First-principles data

r2SCAN run on tetragonal RuSi₂ in #123 finished: theoretical band gap = 0.00 eV
PBEsol run on cubic YbPdSb in #216 finished: theoretical band gap = 0.00 eV
BEEF-vdW run on LaPtGaN in P4/nmm finished: theoretical band gap = 0.00 eV
r²SCAN+D3(BJ) run on PdTeSe in P3m1, 1 + 1 superlattice finished: theoretical band gap = 0.00 eV
MS-B86bl run on tetragonal HfVRuNi in #99 finished: theoretical band gap = 0.00 eV
LDA+SOC run on cubic Y₂PdAg in #225 finished: theoretical band gap = 0.00 eV
r2SCAN run on trigonal TiNbIr₂SiGe in #156, superlattice, 1/1 stacking finished: theoretical band gap = 0.00 eV
v2-sregTM run on orthorhombic Ti₂Ir₂SiGe in #31 finished: theoretical band gap = 0.00 eV
LDA run on cubic WRe₄Al in #216 finished: theoretical band gap = 0.00 eV
r²SCAN+D3(BJ) run on ZrSnSSe3 in Cm finished: theoretical band gap = 0.00 eV
HSE06 run on tetragonal Ti₂CrCo in #123 finished: theoretical band gap = 0.00 eV
LDA run on rhombohedral tantalum diselenide in #166 finished: theoretical band gap = 0.00 eV [experiment: TaSe2 (phase not stated): band gap 0 eV (a metal, no gap)]
DD-r²SCANH run on BaSrMg2O8 in C2, 1 + 1 superlattice finished: theoretical band gap = 5.46 eV
r2SCAN run on orthorhombic TlAlPSb in #25 finished: theoretical band gap = 0.00 eV
r²SCAN+rVV10 run on chromium sulfide chloride, freestanding sheet, two monolayers stacked with a 180° twist, chlorine above chlorine finished: theoretical band gap = 1.38 eV
r²SCANh run on trigonal GaAlSeS in #156 finished: theoretical band gap = 2.31 eV
TPSS run on Cr5Ge in Cmmm finished: theoretical band gap = 0.00 eV
vdW-DF-cx run on hexagonal FrZnAs in #187 (remark: doubtful: the gap is so narrow that the bands may be crossed or inverted) finished: theoretical band gap = 0.06 eV
LDA run on orthorhombic Sn₂MoWO₈ in #44, superlattice, 1/1 stacking finished: theoretical band gap = 0.00 eV
LDA run on tetragonal Sr₃Zn in #123 finished: theoretical band gap = 0.00 eV
HSEsol run on CaCoAuSiGe in Imm2, 1 + 1 superlattice finished: theoretical band gap = 0.00 eV
evGW0@PBEsol run on rhombohedral Y₄C₂SeS in #160, superlattice, 1/1 stacking finished: theoretical band gap = 0.84 eV
HISS run on BaRh3Pb2 in P6/mmm finished: theoretical band gap = 0.00 eV
DD-PBE0 run on tetragonal ordered Sn₀.₅Ge₀.₅Se₂ in #82, superlattice, 1/1 stacking finished: theoretical band gap = 2.29 eV
HSE06 run on D022 tantalum trialuminide finished: theoretical band gap = 0.00 eV [experiment: band gap 0 eV (metallic, no gap)]
HSE06 run on Ni3Pd3Cd2 in P-3m1, 2 + 2 superlattice finished: theoretical band gap = 0.00 eV
AM05 run on monoclinic Cu₂As₂SeS in #14, superlattice, 2/2 stacking finished: theoretical band gap = 0.00 eV
LDA run on cubic ScNi in #221 finished: theoretical band gap = 0.00 eV
HSE06 run on orthorhombic Ag₃Al in #59 finished: theoretical band gap = 0.00 eV
HSE06+D3(BJ) run on trigonal Pt₂TeSeS₂ in #156, superlattice, 2/2 stacking finished: theoretical band gap = 0.00 eV
rev-vdW-DF2 run on orthorhombic TaSnS₃Se in #26 finished: theoretical band gap = 0.00 eV
HSE06 run on tetragonal BaPbTi₂O₆ in #99, superlattice, 1/1 stacking finished: theoretical band gap = 3.26 eV